DFT results

double perovskite Sr<sub>2</sub>AlSbO<sub>6</sub>
functional: the Bethe-Salpeter equation (on r²SCAN's bands)
BSE binding energy of the lowest singlet exciton: 0.325 eV
energy of the first non-dark singlet exciton relative to the lowest singlet: 325 meV
energy of the lowest singlet exciton relative to the lowest triplet: 62.0 meV

HfGeO4 (I41/a)
functional: the Bethe-Salpeter equation (on r²SCAN's bands)
BSE binding energy of the lowest singlet exciton: 0.618 eV
energy of the lowest singlet exciton relative to the lowest triplet: 98.6 meV
polarization-maximized oscillator strength of the lowest bright excitonic transition: 2.4 per nm³
total oscillator strength of the lowest bright exciton: 1.58 per nm³
energy of the first non-dark singlet exciton relative to the lowest singlet: 0.000 meV
splitting between the lowest singlet and the lowest bright exciton: 0.000 meV

ZnTaO3 (P-1)
functional: the Bethe-Salpeter equation (on r²SCAN's bands)
BSE binding energy of the lowest singlet exciton: 0.356 eV
polarization-maximized oscillator strength of the lowest bright excitonic transition: 4.9 per nm³
total oscillator strength of the lowest bright exciton: 1.63 per nm³
energy of the first non-dark singlet exciton relative to the lowest singlet: 0.000 meV
splitting between the lowest singlet and the lowest bright exciton: 0.000 meV

cubic ThO<sub>2</sub>, gap: HSE06
functional: the Bethe-Salpeter equation (on r²SCAN's bands)
BSE binding energy of the lowest singlet exciton: 0.633 eV
splitting between the lowest singlet and the lowest bright exciton: 184 meV
energy of the first non-dark singlet exciton relative to the lowest singlet: 184 meV
total oscillator strength of the lowest bright exciton: 1.34 per nm³
polarization-maximized oscillator strength of the lowest bright excitonic transition: 1.3 per nm³
energy of the lowest singlet exciton relative to the lowest triplet: 235.0 meV

NbBO4 (I41/amd)
functional: the Bethe-Salpeter equation (on r²SCAN's bands)
BSE binding energy of the lowest singlet exciton: 0.528 eV
energy of the lowest singlet exciton relative to the lowest triplet: 94.5 meV
polarization-maximized oscillator strength of the lowest bright excitonic transition: 1.0 per nm³
total oscillator strength of the lowest bright exciton: 0.33 per nm³
energy of the first non-dark singlet exciton relative to the lowest singlet: 0.000 meV
splitting between the lowest singlet and the lowest bright exciton: 0.000 meV

CaCe(AsO4)2 (I-4m2)
functional: the Bethe-Salpeter equation (on r²SCAN's bands)
BSE binding energy of the lowest singlet exciton: 1.234 eV
energy of the lowest singlet exciton relative to the lowest triplet: 129.5 meV
polarization-maximized oscillator strength of the lowest bright excitonic transition: 0.4 per nm³
total oscillator strength of the lowest bright exciton: 0.14 per nm³
energy of the first non-dark singlet exciton relative to the lowest singlet: 0.000 meV
splitting between the lowest singlet and the lowest bright exciton: 0.000 meV

Ba<sub>2</sub>OTe (P4/nmm)
functional: the Bethe-Salpeter equation (on r²SCAN's bands)
BSE binding energy of the lowest singlet exciton: 0.222 eV
energy of the first non-dark singlet exciton relative to the lowest singlet: 222 meV
energy of the lowest singlet exciton relative to the lowest triplet: 0.400 meV

Pb<sub>7</sub>SeBr<sub>12</sub> (R-3)
functional: the Bethe-Salpeter equation (on r²SCAN's bands)
BSE binding energy of the lowest singlet exciton: 0.218 eV
polarization-maximized oscillator strength of the lowest bright excitonic transition: 1.3 per nm³
total oscillator strength of the lowest bright exciton: 0.45 per nm³
energy of the first non-dark singlet exciton relative to the lowest singlet: 0.000 meV
splitting between the lowest singlet and the lowest bright exciton: 0.000 meV

Ho<sub>6</sub>WO<sub>12</sub> (R-3)
functional: the Bethe-Salpeter equation (on r²SCAN's bands)
BSE binding energy of the lowest singlet exciton: 1.025 eV
energy of the lowest singlet exciton relative to the lowest triplet: 215.1 meV
polarization-maximized oscillator strength of the lowest bright excitonic transition: 0.5 per nm³
total oscillator strength of the lowest bright exciton: 0.18 per nm³
energy of the first non-dark singlet exciton relative to the lowest singlet: 281 meV
splitting between the lowest singlet and the lowest bright exciton: 356 meV

GeSb2O5 (Pnma)
functional: the Bethe-Salpeter equation (on r²SCAN's bands)
BSE binding energy of the lowest singlet exciton: 0.258 eV
energy of the lowest singlet exciton relative to the lowest triplet: 82.0 meV
energy of the first non-dark singlet exciton relative to the lowest singlet: 186 meV

SrAl<sub>2</sub>O<sub>4</sub> (C2)
functional: the Bethe-Salpeter equation (on r²SCAN's bands)
BSE binding energy of the lowest singlet exciton: 0.825 eV
energy of the lowest singlet exciton relative to the lowest triplet: 121.5 meV
polarization-maximized oscillator strength of the lowest bright excitonic transition: 1.41 per nm³
total oscillator strength of the lowest bright exciton: 0.47 per nm³
energy of the first non-dark singlet exciton relative to the lowest singlet: 0.000 meV
splitting between the lowest singlet and the lowest bright exciton: 219 meV

LiOH·H<sub>2</sub>O (C2/m)
functional: the Bethe-Salpeter equation (on r²SCAN's bands)
BSE binding energy of the lowest singlet exciton: 1.403 eV
energy of the lowest singlet exciton relative to the lowest triplet: 337.4 meV
polarization-maximized oscillator strength of the lowest bright excitonic transition: 6.6 per nm³
total oscillator strength of the lowest bright exciton: 2.20 per nm³
energy of the first non-dark singlet exciton relative to the lowest singlet: 0.000 meV
splitting between the lowest singlet and the lowest bright exciton: 0.000 meV

Tm2O2(CN2) (P-3m1)
functional: the Bethe-Salpeter equation (on r²SCAN's bands)
BSE binding energy of the lowest singlet exciton: 0.803 eV
polarization-maximized oscillator strength of the lowest bright excitonic transition: 0.82 per nm³
total oscillator strength of the lowest bright exciton: 0.27 per nm³
energy of the first non-dark singlet exciton relative to the lowest singlet: 574 meV
splitting between the lowest singlet and the lowest bright exciton: 574 meV

Ta<sub>2</sub>O<sub>5</sub> (C2)
functional: the Bethe-Salpeter equation (on r²SCAN's bands)
BSE binding energy of the lowest singlet exciton: 0.578 eV
energy of the lowest singlet exciton relative to the lowest triplet: 51.3 meV
polarization-maximized oscillator strength of the lowest bright excitonic transition: 2.0 per nm³
total oscillator strength of the lowest bright exciton: 0.68 per nm³
energy of the first non-dark singlet exciton relative to the lowest singlet: 0.000 meV
splitting between the lowest singlet and the lowest bright exciton: 0.000 meV

vacancy-ordered double perovskite Rb<sub>2</sub>HfCl<sub>6</sub> (Fm-3m)
functional: the Bethe-Salpeter equation (on r²SCAN's bands)
BSE binding energy of the lowest singlet exciton: 1.832 eV
energy of the lowest singlet exciton relative to the lowest triplet: 218.1 meV
polarization-maximized oscillator strength of the lowest bright excitonic transition: 2.14 per nm³
total oscillator strength of the lowest bright exciton: 2.14 per nm³
energy of the first non-dark singlet exciton relative to the lowest singlet: 378 meV
splitting between the lowest singlet and the lowest bright exciton: 378 meV

PbZrO<sub>4</sub> (P2/c)
functional: the Bethe-Salpeter equation (on r²SCAN's bands)
BSE binding energy of the lowest singlet exciton: 0.332 eV
splitting between the lowest singlet and the lowest bright exciton: 65 meV
energy of the first non-dark singlet exciton relative to the lowest singlet: 0.000 meV
total oscillator strength of the lowest bright exciton: 0.36 per nm³
polarization-maximized oscillator strength of the lowest bright excitonic transition: 1.1 per nm³
energy of the lowest singlet exciton relative to the lowest triplet: 113.5 meV

Sr<sub>3</sub>GeO<sub>5</sub> (I4cm)
functional: the Bethe-Salpeter equation (on r²SCAN's bands)
BSE binding energy of the lowest singlet exciton: 0.404 eV
polarization-maximized oscillator strength of the lowest bright excitonic transition: 0.3 per nm³
total oscillator strength of the lowest bright exciton: 0.17 per nm³
energy of the first non-dark singlet exciton relative to the lowest singlet: 0.000 meV
splitting between the lowest singlet and the lowest bright exciton: 0.000 meV

ZrGeO4 (I41/a)
functional: the Bethe-Salpeter equation (on r²SCAN's bands)
BSE binding energy of the lowest singlet exciton: 0.725 eV
energy of the lowest singlet exciton relative to the lowest triplet: 92.8 meV
polarization-maximized oscillator strength of the lowest bright excitonic transition: 2.6 per nm³
total oscillator strength of the lowest bright exciton: 1.75 per nm³
energy of the first non-dark singlet exciton relative to the lowest singlet: 0.000 meV
splitting between the lowest singlet and the lowest bright exciton: 0.000 meV

BiTaO<sub>4</sub> (Pbcn)
functional: the Bethe-Salpeter equation (on r²SCAN's bands)
BSE binding energy of the lowest singlet exciton: 0.367 eV
energy of the lowest singlet exciton relative to the lowest triplet: 36.5 meV
energy of the first non-dark singlet exciton relative to the lowest singlet: 180 meV
splitting between the lowest singlet and the lowest bright exciton: 180 meV

ZrSn(BO3)2 (R-3)
functional: the Bethe-Salpeter equation (on r²SCAN's bands)
BSE binding energy of the lowest singlet exciton: 0.655 eV
energy of the lowest singlet exciton relative to the lowest triplet: 476.9 meV
polarization-maximized oscillator strength of the lowest bright excitonic transition: 5.68 per nm³
total oscillator strength of the lowest bright exciton: 3.79 per nm³
energy of the first non-dark singlet exciton relative to the lowest singlet: 0.000 meV
splitting between the lowest singlet and the lowest bright exciton: 0.000 meV

Zn<sub>2</sub>TaN<sub>3</sub> (Cmc2<sub>1</sub>)
functional: the Bethe-Salpeter equation (on r²SCAN's bands)
BSE binding energy of the lowest singlet exciton: 0.217 eV
energy of the lowest singlet exciton relative to the lowest triplet: 10.2 meV
polarization-maximized oscillator strength of the lowest bright excitonic transition: 0.5 per nm³
total oscillator strength of the lowest bright exciton: 0.18 per nm³
energy of the first non-dark singlet exciton relative to the lowest singlet: 0.000 meV
offset of the lowest optically bright exciton above S<sub>1</sub>: 0.000 meV

Ag<sub>3</sub>Nb<sub>7</sub>O<sub>19</sub> (P6<sub>3</sub>/m)
functional: the Bethe-Salpeter equation (on r²SCAN's bands)
BSE binding energy of the lowest singlet exciton: 0.225 eV
energy of the lowest singlet exciton relative to the lowest triplet: 9.9 meV
energy of the first non-dark singlet exciton relative to the lowest singlet: 0.000 meV
splitting between the lowest singlet and the lowest bright exciton: 181 meV

K<sub>6</sub>MgO<sub>4</sub> (P6<sub>3</sub>mc)
functional: the Bethe-Salpeter equation (on r²SCAN's bands)
BSE binding energy of the lowest singlet exciton: 0.788 eV
energy of the lowest singlet exciton relative to the lowest triplet: 43.1 meV
polarization-maximized oscillator strength of the lowest bright excitonic transition: 1.2 per nm³
total oscillator strength of the lowest bright exciton: 0.41 per nm³
energy of the first non-dark singlet exciton relative to the lowest singlet: 196 meV
splitting between the lowest singlet and the lowest bright exciton: 230 meV

ordered Cs<sub>0.5</sub>Li<sub>0.5</sub>Br<sub>0.5</sub>Cl<sub>0.5</sub> (P4/nmm)
functional: the Bethe-Salpeter equation (on r²SCAN's bands)
BSE binding energy of the lowest singlet exciton: 0.895 eV
splitting between the lowest singlet and the lowest bright exciton: 0.000 meV
energy of the first non-dark singlet exciton relative to the lowest singlet: 0.000 meV
total oscillator strength of the lowest bright exciton: 6.92 per nm³
polarization-maximized oscillator strength of the lowest bright excitonic transition: 10.38 per nm³
energy of the lowest singlet exciton relative to the lowest triplet: 267.7 meV

Na3NdBr6 (R3)
functional: the Bethe-Salpeter equation (on r²SCAN's bands)
BSE binding energy of the lowest singlet exciton: 1.651 eV
energy of the lowest singlet exciton relative to the lowest triplet: 181.1 meV
polarization-maximized oscillator strength of the lowest bright excitonic transition: 1.1 per nm³
total oscillator strength of the lowest bright exciton: 0.71 per nm³
energy of the first non-dark singlet exciton relative to the lowest singlet: 0.000 meV
splitting between the lowest singlet and the lowest bright exciton: 200 meV

PbBi<sub>2</sub>O<sub>5</sub> (Pnma)
functional: the Bethe-Salpeter equation (on r²SCAN's bands)
BSE binding energy of the lowest singlet exciton: 0.278 eV
energy of the lowest singlet exciton relative to the lowest triplet: 45.9 meV
energy of the first non-dark singlet exciton relative to the lowest singlet: 213 meV

rock-salt MgO
functional: the Bethe-Salpeter equation (on r²SCAN's bands)
BSE binding energy of the lowest singlet exciton: 0.516 eV
energy of the lowest singlet exciton relative to the lowest triplet: 87.8 meV
polarization-maximized oscillator strength of the lowest bright excitonic transition: 7.1 per nm³
total oscillator strength of the lowest bright exciton: 7.13 per nm³
energy of the first non-dark singlet exciton relative to the lowest singlet: 0.000 meV
splitting between the lowest singlet and the lowest bright exciton: 0.000 meV
experimental value: exciton binding energy 80 meV

Cd<sub>3</sub>Ti<sub>2</sub>O<sub>7</sub> (Cmc2<sub>1</sub>)
functional: the Bethe-Salpeter equation (on r²SCAN's bands)
BSE binding energy of the lowest singlet exciton: 0.287 eV
energy of the lowest singlet exciton relative to the lowest triplet: 37.8 meV
energy of the first non-dark singlet exciton relative to the lowest singlet: 15 meV

Bi<sub>2</sub>W<sub>2</sub>O<sub>9</sub> (Pbcn)
functional: the Bethe-Salpeter equation (on r²SCAN's bands)
BSE binding energy of the lowest singlet exciton: 0.329 eV
energy of the first non-dark singlet exciton relative to the lowest singlet: 0.000 meV

Pr6MoO12 (R-3)
functional: the Bethe-Salpeter equation (on r²SCAN's bands)
BSE binding energy of the lowest singlet exciton: 0.864 eV
energy of the lowest singlet exciton relative to the lowest triplet: 309.6 meV
energy of the first non-dark singlet exciton relative to the lowest singlet: 304 meV

ZnMoO4 (P2/c)
functional: the Bethe-Salpeter equation (on r²SCAN's bands)
BSE binding energy of the lowest singlet exciton: 0.406 eV
energy of the lowest singlet exciton relative to the lowest triplet: 127.5 meV
polarization-maximized oscillator strength of the lowest bright excitonic transition: 1.6 per nm³
total oscillator strength of the lowest bright exciton: 0.54 per nm³
energy of the first non-dark singlet exciton relative to the lowest singlet: 0.000 meV
splitting between the lowest singlet and the lowest bright exciton: 0.000 meV

Pb<sub>7</sub>SCl<sub>12</sub> (R-3)
functional: the Bethe-Salpeter equation (on r²SCAN's bands)
BSE binding energy of the lowest singlet exciton: 0.411 eV
energy of the lowest singlet exciton relative to the lowest triplet: 220.9 meV
polarization-maximized oscillator strength of the lowest bright excitonic transition: 2.4 per nm³
total oscillator strength of the lowest bright exciton: 0.81 per nm³
energy of the first non-dark singlet exciton relative to the lowest singlet: 0.000 meV
splitting between the lowest singlet and the lowest bright exciton: 0.000 meV